DFT results

AsGaSZn (R3m) (temperature: 300) was studied in HSE06, where its lattice thermal conductivity along c at 300 K by the Boltzmann equation in HSE06 equals 19.43 W/(m K).